oxygen vacancy with added NH near the interface of orthorhombic HfO2(100) on amorphous SiO2, in orthorhombic HfO2, 0.3 Å from interface 1 | DFT-HSE06 (remark: one site in one model; a metastable level; the passivant doesn't stay bonded at the defect; a nearby site is lower; a lower state of another sort isn't counted; includes a wider rearrangement of the stack; its depth differs with its charge; this method missed its lab check) | transition level above valence band of orthorhombic HfO2 (+3/+2): 2.12 eV
V_O near the orthorhombic HfO2(100)/amorphous Al2O3 interface, site 0.8 Å inside orthorhombic HfO2, counted from interface 1, coordinated to 1 Al and 2 Hf | DFT-HSE06 (remark: one site in one model; this method missed its lab check) | transition level above valence band of orthorhombic HfO2 (-1/-2): 5.58 eV | transition level below conduction band of orthorhombic HfO2 (-1/-2): 0.45 eV | transition level above valence band of amorphous Al2O3 (-1/-2): 5.25 eV | transition level below conduction band of amorphous Al2O3 (-1/-2): 0.19 eV